Simulation summary

Ba2Mg4Cu6Si3 (R-3m) was studied in r²SCAN, where its γ (most stable face and termination) equals 0.16 J/m² and its WF of the most easily formed facet in its most stable termination equals 2.24 eV.